1. monoclinic zirconium(IV) oxide (P2$_1$/c), C$_{O}$-La$_{Zr}$, charge 0, spin 1/2, on the O site with 4 Zr at a mean 2.21 Å, about C1 symmetry, nucleus: Zr with 6 O at 2.03 to 2.22 Å and 1 C at 2.54 Å, 2.54 Å from the atom with the most spin: PBEsol on HSE06 geometries (remark: the isotropic part is numerically unsure by about 3 MHz; the isotropic part lacks core polarization) ⁹¹Zr isotropic hyperfine coupling constant -42.9 MHz
2. w-aluminium nitride, Sc$_{Al}$-Zr$_{Al}$, charge -1, spin 1, about Cs symmetry, nucleus: Zr with 5 N at 2.09 to 2.71 Å, part of the defect and with the most spin: DD-PBE0 on HSE06 geometries (remark: hardly checked against measurements for such a metal; much of the isotropic part may be the PAW potential's error; the isotropic part is numerically unsure by about 3 MHz; the orbital term is left out, and may be large; the isotropic part lacks core polarization) ⁹¹Zr isotropic hyperfine coupling constant 28.9 MHz